BaSrMgS2I2 (Cmcm); PET-OMat-S (machine-learned potential); mean atomic volume: 31.5 Å³ per atom
Co2Pt (P-3m1); r2SCAN-L; calculated band-gap energy: 0.00 eV
Pb2MnWO6 (C2/m), spins 120° spiral; GGA-PBEsol; magnetic moment per atom: 0.00 Bohr magnetons per atom
C3H6S (P2_1/c), at 3 GPa; HSE06+D3(BJ); calculated band-gap energy: 2.69 eV
Sc3HfZn4 (P4/mmm); r2SCAN+SOC; enthalpy of formation: -0.37 eV/atom
K5AuCl4 (C2/m); HSE; calculated minimum vertical band gap: 3.937 eV
Ni3Ag2PtCu9 (Cm); EAM (force field); softest optical mode frequency at q = 0 (negative if unstable): 47.95 cm⁻¹
SnPb4S3Se2 (I4/mmm); PET-OMat-S (machine-learned potential); elastic stiffness constant C44: 13.44 GPa; ν_VRH: 0.286; polycrystalline longitudinal sound velocity: 3.348 km/s; transverse acoustic velocity vT in polycrystalline form: 1.833 km/s; Debye temperature ΘD from the average sound velocity: 200.7 K
HfZr2Rh3 (Immm), -1.5% biaxial strain in the (001) plane; r²SCAN; mean atomic volume: 17.6 Å³ per atom
BaCuTeO6 (P312); revTPSS (remark: doubtful: it includes the strain energy of another functional's geometry); enthalpy of formation: -1.26 eV/atom
SrZnSi (Pnma); TASK; D(E) averaged from about 0.4 eV below to about 0.4 eV above EF: 0.087 states/eV per atom
HfReSe3Te (P3m1); DFT-LDA; enthalpy of formation: -0.57 eV/atom